According to DFT (LDA), LiFeH4 (Cmmm) has a net magnetization of 0.29 μ_B/atom. According to DFT (PBE), MnNiTe2 (R-3m) (remark: doubtful) has a net magnetization of 0.81 μ_B/atom. According to DFT (r2SCAN), Rb2CdCoF6 (Cmmm) has a net magnetization of 0.30 μ_B/atom. At the DFT (PBEsol) level, MnCoNi2 (Pmmm) shows a net magnetization of 0.00 μ_B/atom. According to optB88-vdW, L12 FeNi3 has a net magnetization of 1.17 μ_B/atom. In the lab, it shows a saturation moment per atom of 1.2 μB (Cu3Au type, 0 K, ordered state). According to DFT (PBE), MnFe2Co (Immm) has a net magnetization of 1.99 μ_B/atom. At the DFT (r2SCAN) level, CoCu2 (I4/mmm) (+2% biaxial strain in the (110) plane) shows a net magnetization of 0.58 μ_B/atom. At the DFT (PBEsol) level, NbWV2O8 (Cmm2) shows a net magnetization of 0.22 μ_B/atom. According to DFT (LDA), MgNiCr4O8 (F-43m) (biaxially strained by +3.6% in the (111) plane) has a net magnetization of 0.90 μ_B/atom. According to DFT (PBE), CuSnF6 (R-3) (-2% uniaxial strain along [0001]) has a net magnetization of 0.12 μ_B/atom. At the AM05 level, Li2MnV3O8 (R3m) (relaxed from R3 at 2 GPa) shows a net magnetization of 0.56 μ_B/atom. At the DFT (r2SCAN) level, ZrCrN2 (P4/mmm) (biaxially strained by +0.75% in the (001) plane) shows a net magnetization of 0.80 μ_B/atom. According to DFT (PBEsol), La2Co2AlAs (P4mm) has a net magnetization of 0.15 μ_B/atom. According to DFT (PBEsol), Ag2FeGeTe4 (I-42m) (remark: not the ground state) has a net magnetization of 0.42 μ_B/atom. According to PBE+U, SrInMnO4 (Pnma) has a net magnetization of 0.00 μ_B/atom. At the hybrid DFT (HSE06) level, a nanosheet of NiO (nickelous oxide) (constrained to the CuO lattice) shows a net magnetization of 0.52 μ_B/atom. At the DFT (PBE) level, TiVP2 (Imm2) (biaxially strained by +0.8% in the (010) plane) shows a net magnetization of 0.09 μ_B/atom. At the AM05 level, TiBiSc2O6 (R32) shows a net magnetization of 0.00 μ_B/atom. At the DFT (LDA) level, MnGeS2 (C2/m) shows a net magnetization of 0.00 μ_B/atom. According to SCAN, Sn2SbVO6 (Pmm2) has a net magnetization of 0.10 μ_B/atom. At the DFT (PBEsol) level, a nanosheet of VSnSe3S (ε_biax = +0.8% in plane) shows a net magnetization of 0.09 μ_B/atom. At the LAK level, HfCr2N3 (I4/mmm) shows a net magnetization of 0.99 μ_B/atom. At the DFT (PBE) level, MnFe2Pt (Pmm2) (under biaxial strain of +3% in the (100) plane, other dimensions fixed) shows a net magnetization of 2.39 μ_B/atom. At the PBE+D3(BJ)+U level, LaCeBr6 (P-6) (+2% axial strain along [11-20] at fixed cross-section) shows a net magnetization of 0.12 μ_B/atom. At the rev-vdW-DF2 level, VSnS2Se2 (P3m1) (biaxially strained by -0.8% in the (0001) plane) shows a net magnetization of 0.17 μ_B/atom. At the DFT (PBEsol) level, tau-MnAl (P4/mmm) shows a net magnetization of 1.13 μ_B/atom. According to hybrid DFT (HSE06), CsMnAs2Te7 (C2) has a net magnetization of 0.28 μ_B/atom. According to DFT (PBEsol), MnSe (manganese monoselenide) (Cmc21) has a net magnetization of 0.00 μ_B/atom. According to PBE+U, TlMnGe2O6 (C2/c) has a net magnetization of 0.40 μ_B/atom. At the DFT (PBEsol) level, CoNiSn2 (Pmm2) shows a net magnetization of 0.10 μ_B/atom. According to DFT (r2SCAN), Sr2SnFeO6 (Fm-3m) (remark: doubtful) has a net magnetization of 0.40 μ_B/atom. At the SCAN level, CdCuO2 (R3m) (ε_[0001] = +0.5%, uniaxial) shows a net magnetization of 0.25 μ_B/atom.